Relaxed structures from a DFT study of the reaction Ni(CH2CHCH2)2* → Ni(CH2CHCH2)(CH2CCH2)* + H* on Si-terminated NiSi2(111) precovered with 2.6 N(CH3)2 per nm²

They can include metastable forms and reference structures, such as a clean host or a free molecule. Learned potentials proposed many of the starting structures, and made any amorphous part.

A slab (C6H18N3Ni36Si72), relaxed in rev-vdW-DF2 with the first 54 atoms held:
135
Lattice="11.5344 0 0 -5.7672 9.9891 0 0 0 27.5" pbc="T T F"
Si 0 2.22 6
Si 3.845 2.22 6
Si 7.69 2.22 6
Si -1.922 5.55 6
Si 1.922 5.55 6
Si 5.767 5.55 6
Si -3.845 8.879 6
Si 0 8.879 6
Si 3.845 8.879 6
Ni 1.922 1.11 6.785
Ni 5.767 1.11 6.785
Ni 9.612 1.11 6.785
Ni 0 4.44 6.785
Ni 3.845 4.44 6.785
Ni 7.69 4.44 6.785
Ni -1.922 7.769 6.785
Ni 1.922 7.769 6.785
Ni 5.767 7.769 6.785
Si 0 0 7.57
Si 3.845 0 7.57
Si 7.69 0 7.57
Si -1.922 3.33 7.57
Si 1.922 3.33 7.57
Si 5.767 3.33 7.57
Si -3.845 6.659 7.57
Si 0 6.659 7.57
Si 3.845 6.659 7.57
Si 1.922 1.11 9.139
Si 5.767 1.11 9.139
Si 9.612 1.11 9.139
Si 0 4.44 9.139
Si 3.845 4.44 9.139
Si 7.69 4.44 9.139
Si -1.922 7.769 9.139
Si 1.922 7.769 9.139
Si 5.767 7.769 9.139
Ni 0 0 9.924
Ni 3.845 0 9.924
Ni 7.69 0 9.924
Ni -1.922 3.33 9.924
Ni 1.922 3.33 9.924
Ni 5.767 3.33 9.924
Ni -3.845 6.659 9.924
Ni 0 6.659 9.924
Ni 3.845 6.659 9.924
Si 0 2.22 10.709
Si 3.845 2.22 10.709
Si 7.69 2.22 10.709
Si -1.922 5.55 10.709
Si 1.922 5.55 10.709
Si 5.767 5.55 10.709
Si -3.845 8.879 10.709
Si 0 8.879 10.709
Si 3.845 8.879 10.709
Si -1.891 3.309 12.281
Si 1.95 3.312 12.275
Si 5.801 3.316 12.274
Si -3.819 6.643 12.28
Si 0.033 6.644 12.281
Si 3.877 6.646 12.284
Si -5.74 9.97 12.284
Si -1.89 9.966 12.274
Si 1.957 9.968 12.284
Ni 3.879 2.2 13.047
Ni -1.891 5.531 13.044
Ni 3.878 8.86 13.047
Ni 0.034 2.198 13.061
Ni 7.721 2.199 13.055
Ni 1.958 5.528 13.055
Ni 5.796 5.531 13.061
Ni -3.814 8.864 13.055
Ni 0.035 8.861 13.061
Si 1.955 1.09 13.849
Si 5.805 1.086 13.848
Si 0.034 4.419 13.85
Si 3.88 4.421 13.849
Si 7.723 4.42 13.848
Si -1.887 7.751 13.848
Si 9.645 1.084 13.864
Si 1.963 7.75 13.864
Si 5.797 7.754 13.864
Si 3.897 2.19 15.423
Si -1.866 5.517 15.421
Si 0.045 2.175 15.473
Si 7.737 2.184 15.461
Si 1.982 5.516 15.461
Si 5.816 5.531 15.469
Si 0.069 8.848 15.473
Si 3.9 8.847 15.508
Si -3.791 8.853 15.458
Ni 1.978 1.086 16.128
Ni 5.811 1.075 16.128
Ni 9.654 1.077 16.147
Ni 0.048 4.404 16.145
Ni 3.908 4.405 16.129
Ni 7.746 4.416 16.144
Ni -1.862 7.732 16.144
Ni 1.983 7.73 16.147
Ni 5.828 7.747 16.147
Si -1.88 3.295 16.874
Si 1.992 3.299 16.881
Si 5.811 3.286 16.88
Si -3.791 6.639 16.872
Si 0.06 6.624 16.876
Si -1.878 9.973 16.878
Si 3.898 6.654 17.023
Si -5.733 9.943 17.023
Si 1.997 9.948 17.026
N 7.564 0.013 18.758
N 0.173 0.1 18.757
H -0.248 2.172 18.785
H 5.951 5.784 18.788
N 3.949 6.464 18.757
H 0.207 8.61 18.785
H 9.101 1.406 19.08
H 1.973 7.097 19.076
H 6.397 8.065 19.079
C 0.245 1.401 19.397
C 5.037 5.752 19.401
C 0.635 9.417 19.4
H 5.605 0.181 19.57
C 8.239 0.981 19.606
H 1.295 1.72 19.56
H 4.784 4.685 19.572
C 2.772 6.564 19.603
C -5.076 9.027 19.601
H 7.559 1.809 19.893
H 2.396 5.562 19.891
H -4.017 9.209 19.877
H -0.26 1.368 20.38
H 5.264 6.211 20.38
H 0.917 8.989 20.379
H 8.594 0.494 20.533
H 3.015 7.117 20.53
H 5.87 8.961 20.535
